{"formula": "CdN₆ (cadmium nitride)", "sg": "#5", "xc": "PET-MAD-S 1.6 (machine-learned potential)", "remark": "doubtful: the cell is unstable against strain in DFT", "Hill shear modulus [GPa]": 8.14, "Hill-averaged Young's modulus [GPa]": 21.06, "Hill-averaged Poisson ratio": 0.293, "longitudinal sound velocity vl (polycrystalline) [km s⁻¹]": 2.895, "polycrystalline transverse sound velocity [km s⁻¹]": 1.566, "elastic-constant Debye temperature TD [K]": 215.7}
{"formula": "ordered Mg₀.₅Cd₀.₂₅Zn₀.₂₅S", "sg": "#160", "xc": "DFT-PBEsol", "bulk modulus B0 [GPa]": 62}
{"formula": "Ba₃MgO₄ (barium magnesium oxide)", "sg": "#47", "xc": "DFT (r2SCAN)", "ΔEf [eV per atom]": -2.56}
{"formula": "CsGaH4", "sg": "F-43m", "xc": "PET-OMAD-S (machine-learned potential)", "ΔEf [eV per atom]": -0.22}